DD-r2SCAN + one-dimensional multiphonon theory with HSE06 coupling predicts that Os on Si's site in 4H-SiC (space group P63mc) (on the hexagonal site of Si, net spin 0 μB at charge 0 and 1 μB at charge -1) (remark: such values missed their lab check badly, and real capture can be far faster) has a direct multiphonon electron capture cross-section at 300 K, charge state 0 of 4e-15 cm².
PBEsol predicts that the solute Mo on the (111) surface of Cu (space group Fm-3m) (unreconstructed, with the B step (close-packed, with a triangular microfacet), on the vicinal (332) surface with terraces 11.7 Å wide, one Mo per 7.6 Å of step) (remark: not checked against measurements) has an energy gain on moving from the preferred terrace site to the preferred step site (positive if more stable at the step) of 0.40 eV, a ΔE$_{step}$ per unit step length (Mo, terrace → step) of -53 meV/Å, a log10 of the step-to-terrace site occupancy ratio (most stable site of each, dilute Boltzmann estimate at 25 °C) of 6.8, a log10 of the step-to-terrace site occupancy ratio (most stable site of each, dilute Boltzmann estimate at 200 °C) of 4.3 and a log10 of the step-to-terrace site occupancy ratio (most stable site of each, dilute Boltzmann estimate at 400 °C) of 3.0.
r²SCAN predicts that Co substituting for Si at the coincidence interface of B20 CoSi(001) with Ru(0001) (substituting for Si 1.6 Å from the interface plane, one antisite atom per 0.96 nm², matched at 5:15 surface cells, rotated by 11.6°, Ru strained by 2.5% and -1.4%) (remark: not checked against measurements; an idealized interface, with no sites tried inside the Ru; the host has moments that may be an artifact; the interface was relaxed in a higher electronic state) has an energy of the segregated solute minus that of the solute on a substitutional site in bulk CoSi of -0.57 eV.
HSE06 + Boltzmann transport with a constant mean free path predicts that FeB-type HfSi (space group Pnma, no. 62) (r²SCAN geometry, b < c < a setting) (remark: the same calculation in r2SCAN missed its lab check) has an apparent carrier concentration from the magnitude of the mean Hall coefficient at 295 K of 0.539 ×10²² cm⁻³ and a Hall-effect mobility at 295 K per nm of carrier mean free path of 3.50 cm²/(V s).
HSE06+D3(BJ)//r2SCAN+rVV10 gives a cluster of 4 Co atoms on α-cristobalite SiO$_{2}$(101) with 4.9 surface F per nm² (no chemical reaction with the support) (remark: the same calculation in r2SCAN+rVV10 missed its lab check; rests on an intact structure that is metastable against reacting with the surface; the flat form isn't level) an energy of the heaped or upright form less the flat-lying form of 0.08 eV.
rev-vdW-DF2 gives the reaction Al(C2H5)Cl* → Al(C2H5)* + Cl* on Al-terminated Al3Ti(110) (remark: this method puts whole depositions too far uphill) a reaction energy relative to isolated adsorbed species, without coadsorbate interactions of 0.27 eV.
r2SCAN + defect scattering theory gives the point defect $\mathrm{Cl_{i}}$ in AlSc (space group Pm$\bar{3}$m, no. 221) (remark: not checked against measurements) a Δρ$_{0}$/c in the dilute limit of 20.9 μΩ cm per at.%.
r²SCAN predicts that an O atom (bonded to 1 In, 1 Ga and 1 Zn; 3.96 Å from the defect) at an O vacancy holding one H (charge -1; as H on metal; the missing O was bonded to 1 In and 2 Ga; nearest metals Ga at 1.6 Å, In at 2.1 Å, Ga at 2.5 Å, Zn at 3.4 Å and In at 3.5 Å) in InGaZnO$_{4}$ (amorphous, low density, 5.53 g/cm³) (remark: not checked against measurements; a learned potential made the glass; metals trap two of the electrons, and in HSE06 such forms are almost never as stable as charge +1; includes a lasting rearrangement of the glass; without the cell's charged background, about 0.2 eV higher per unit of positive charge; with the core hole its sign may differ) has a ΔE$_{B}$(O 1s, initial state) with respect to the pristine-film O average of -0.38 eV and an initial-state O 1s core-level binding energy shift relative to the same atom in the defect-free structure of -0.29 eV.
PBEsol on r2SCAN geometries predicts that slip by 1/3[1-100] on (0001) in Re (space group P63/mmc) (under 2% compressive biaxial strain in the plane) (remark: not checked against measurements) has an unstable stacking fault energy γ$_{usf}$ with relaxation only normal to the slip plane of 792 mJ/m² and a GSFE at full slip (normal relaxation only) of 223 mJ/m².
r2SCAN+rVV10//rev-vdW-DF2 predicts that the reaction Ir(CH3C(O)CC(CH3)O)(acac)2* → Ir(acac)2* + CH3C(O)CC(CH3)O* on Ir(211) (acac: acetylacetonate) (remark: this method puts whole depositions too far uphill) has a reaction energy relative to isolated adsorbed species, without coadsorbate interactions of -2.28 eV.
r²SCAN gives a Zn atom (bonded to 4 O; 2.38 Å from the defect) at interstitial H (charge -1; as H on metal; nearest metals In at 2.0 Å, In at 2.0 Å, Zn at 2.4 Å, Zn at 2.8 Å and In at 3.6 Å) in amorphous InGaZnO_x (In/Ga/Zn molar ratio 5/1/3) (remark: not checked against measurements; a learned potential made the glass; usually not the lowest form at this charge; without the cell's charged background, about 0.2 eV higher per unit of positive charge; with the core hole its sign may differ) a ΔE$_{B}$(Zn 1s, initial state) with respect to the pristine-film Zn average of -0.22 eV and an initial-state Zn 1s core-level binding energy shift relative to the same atom in the defect-free structure of 0.17 eV.
scalar-relativistic r2SCAN predicts that the isolated neutral V–Tl diatomic system (lowest state found, impact parameter b = 0, vs. E$_{cm}$) (remark: not checked against measurements; r2SCAN's free V atom has a configuration that isn't the lowest in CCSD(T); lacks spin-orbit coupling, which matters here) has an apsis of the collision at 1 eV of 2.065 Å, an apsis of the collision at 3 eV of 1.935 Å, an apsis of the collision at 10 eV of 1.709 Å, an apsis of the collision at 30 eV of 1.446 Å and an apsis of the collision at 100 eV of 1.144 Å.